Crystal	Symmetry	Theory	Result	experiment
Al5InN6	No. 8	PBE	calculated widest DOS gap near the Fermi level EF 2.585 eV; calculated energy gap between occupied and unoccupied states 2.585 eV	-
rutile MnF2	-	PBE0	calculated widest DOS gap near the Fermi level EF 5.579 eV; calculated energy gap between occupied and unoccupied states 5.579 eV; largest atomic spin magnetic moment 4.642 μ_B	band gap = 9.0 eV (rutile), ordered moment = 5 μB (rutile, for Mn)